Simulation summary

Compound	Symmetry	System	Theory	Theoretical energy band gap [eV]
MgCd2HgTe4	R3m	(11-20) face, t_film = 6.9 Å	HSE06	2.2
TiSiO4	-	(010)-cut slab, ~9 Å thick, indexed on the ordered crystal's axes, outermost O replaced by S	HISS	1.9